| Crystal | Symmetry | Case | Functional | Remark | Calculated band gap [eV] |
|---|---|---|---|---|---|
| KNbO3 | Amm2, orthorhombic | - | B3PW91 | - | 3.64 |
| Cr3Au5 | Cmmm, orthorhombic | -3% biaxial strain in the (001) plane | r²SCAN | not the ground state | 0.00 |
| CH6F6N3P | R-3m, rhombohedral | - | HISS | - | 8.12 |
| Hg3Zn2S5 | Cm | on the lattice of Hg3Zn2Se5 | HSE06 | - | 0.95 |